Computed values

Crystal & Symmetry & System & Theory & Remark & Minimum distance from Ti to its nearest neighbors [angstrom] & Longest Ti bond length in the first coordination shell [angstrom] \\
\hline
TiMoTe4 & C2/m, #12 & - & rev-vdW-DF2 & - & 2.755 & 2.780 \\
HfWTi2O8 & Pm, #6 & - & PBEsol & - & 1.920 & 2.046 \\
KLaTi2O6 & Amm2 & -2% uniaxial strain along [001] & PBE & doubtful & 1.925 & 2.035 \\
Hf3Ti5N8 & P2/m & - & r2SCAN & - & 2.114 & 2.211 \\
HfZr2TiO8 & Pm & - & PBE & - & 1.943 & 2.330 \\
Ti2Nb2MoN5 & Cm, #8 & - & PBEsol & - & 2.052 & 2.165 \\
Ti2WMoC4 & C2/m & - & r2SCAN & - & 2.158 & 2.170 \\
Ti8Si5Ge3 & Cm & - & PBE & - & 2.511 & 3.303 \\
ZrTiTa2Ir4Si4 & Pm & - & PBE & - & 2.694 & 2.973 \\
Ti3Nb2Cr3N8 & Pm, #6 & - & PBEsol & - & 2.064 & 2.158 \\
Ti3W9Al4 & C2, #5 & - & PBE & - & 2.463 & 3.149 \\
Ti2TaNb2N5 & C2/m, #12 & - & PBEsol & - & 2.109 & 2.149 \\
ZrTiN2 & C2/m, #12 & - & r2SCAN & - & 2.125 & 2.231 \\
SrTiO3 & Amm2 & +0.8% uniaxial strain along [100] & PBEsol & doubtful: the cell may not be fully relaxed & 1.909 & 1.984 \\
Zr4Ti3N7 & C2/m & - & PBEsol & - & 2.114 & 2.230 \\
TiPt3Se8 & C2/m, #12 & - & r²SCAN+D3(BJ) & - & 2.571 & 2.578 \\